DFT results

CdZn3Se2Te2 (space group R3m, rhombohedral), (11-20)-oriented surface, film thickness 4.2 Å | PBEsol | γ_surf: 0.27 J/m²
FeCo2Ni2 (space group I4mm, tetragonal), Au_Ni (next to 4 Fe and 8 Ni), Au doping level: 25% | PBEsol+DMFT | maximum long-time d-shell magnetic moment in the paramagnetic phase: 2.284 μB | largest instantaneous d-shell magnetic moment: 2.626 μB
TlFeSe2 (space group C2/m, monoclinic), (1 0 0)-oriented surface, film thickness 15.4 Å | LDA (remark: not the ground state; doubtful) | calculated bandgap: 0.00 eV [lab value: bulk TlFeSe2 (C2/m): band gap 0.68 eV (electrical conductivity vs temperature)]
CsCdVCl6 (space group P312, trigonal), neutral Cl_i, 27-atom simulation cell | TASK | cell spin magnetic moment: 5 μB | largest local spin magnetic moment μ_spin: 1.970 μB